First-principles data

- defect chalcopyrite CdGa₂S₄, S-site P (P_S), 1 in 20: DFT (r2SCAN) total spin magnetic moment of the cell 1 μ_B, max. atomic spin moment ms 0.378 μ_B
- beta-La, Cd on a lattice site (Cd_La), 1 in 27: r2SCAN+SOC (remark: doubtful: it includes the strain energy of another functional's geometry) energy of substitution -0.7 eV
- InAl2Sb3 (Imm2), (100) surface, 8.9 Å film: PBEsol+D3(BJ) (remark: doubtful: it includes the strain energy of another functional's geometry) surface energy σ 0.8 J/m2
- Ag1 In1 S1 Te1 (R3m, no. 160), neutral In vacancy (V_In), 28-atom cell, from the pure elements: DFT (PBEsol) defect formation enthalpy ΔHf 1.2 eV
- perovskite NaZnF₃, (001) slab, 5.4 Å film: HSE06@PBE VBM depth below vacuum 9.1 eV
- L12 Fe₃Pd, (111) slab, 8.6 Å film: DFT (r2SCAN) work function 4.8 eV
- Ge1 N8 Si3 Zn4 (P1, no. 1), N-site C (C_N) (site 6 of 8), 1 in 16: DFT (PBEsol) total spin magnetic moment of the cell 0.999 μ_B, max. atomic spin moment ms 0.276 μ_B
- ordered Ba₀.₅Sr₀.₅Bi₃ (P4/mmm, no. 123): DFT (PBEsol) heat of formation -0.5 eV atom⁻¹
- Co1 Fe1 (Imma, no. 74), (001) slab, 15.9 Å film: DFT (PBEsol) average nearest-neighbour interatomic distance 2.406 Å, geometric slab thickness excluding atomic radii 14.02 Å, minimum atomic pair distance r_min 2.350 Å
- MnPtSb (F-43m), neutral Sb-on-Mn antisite, 24-atom cell: DFT (r2SCAN) DOS near EF (about ±0.4 eV) 0.307 states/eV per atom, degree of spin polarisation around EF 24.26 %, total spin magnetic moment of the cell 29.7 μ_B, max. atomic spin moment ms 4.146 μ_B
- B1 Na1 Pt3 (P6/mmm, no. 191), neutral B self-interstitial (Bᵢ), 30-atom cell, from the pure elements: PET-OMAD-S (machine-learned potential) defect formation enthalpy ΔHf -0.3 eV
- Co1 Fe2 Ni1 (Pmma, no. 51), (100) slab, 3.5 Å film: DFT (PBEsol) surface energy σ 2.7 J/m2
- Mo1 N2 Nb1 (P6₃/mmc, no. 194): DFT (PBE) DOS near EF (about ±0.4 eV) 0.339 states/eV per atom
- C2 Hf3 N2 Ti1 (P4mm, no. 99), (110) slab, 4.5 Å film: DFT (PBE) DOS near EF (about ±0.2 eV) 0.357 states/eV per atom
- In1 Nb1 S2 Se2 (Pm, no. 6): PBE+D3(BJ) volume per atom 23 Å³/atom
- Pb1 S4 Sn3 (Pm3̄m, no. 221): DFT (r2SCAN) (remark: doubtful: the cell and its end members may not have kept one structure) alloy formation enthalpy from the Fm3̄m parent compounds PbS and SnS 6.619 meV atom⁻¹
- ordered InP₀.₅Sb₀.₅ (R3m, no. 160), (112̄0) slab, 8.9 Å film: RPBE computed energy band gap 0.9 eV
- MgZnO2 (P3m1), neutral Mg vacancy (site 3 of 3), 36-atom cell: optB88-vdW total spin magnetic moment of the cell 1.998 μ_B, max. atomic spin moment ms 0.381 μ_B
- Al1 Ga1 La2 O6 (R3̄, no. 148), (112̄0) slab, 8.1 Å film: PBE+D3(BJ) VBM depth below vacuum 6.2 eV
- Ga2 In1 O6 Sc1 (R3, no. 146): DFT-LDA (remark: doubtful) direction-averaged hole mass mh (harmonic mean) 1.874 m0
- O2 Si1, (001)-cut slab, about 9 Å thick, with S for the outermost O: DFT (PBE) conduction band minimum below the vacuum level 4.2 eV
- Ge1 Pd1 Ti1 (P31m, no. 157), neutral Ti vacancy (V_Ti), 27-atom cell: DFT (PBE) DOS near EF (about ±0.4 eV) 0.668 states/eV per atom
- layered hexagonal AlN, (101̄0) slab, 14.3 Å film: HSE06@PBE computed energy band gap 2.9 eV; vs observed: bulk AlN (wurtzite, P63mc): band gap = 6.28 eV (300 K)
- Al5 As6 Ga1 (Cm, no. 8): rev-vdW-DF2 (remark: doubtful: it includes the strain energy of another functional's geometry) heat of formation -0.5 eV atom⁻¹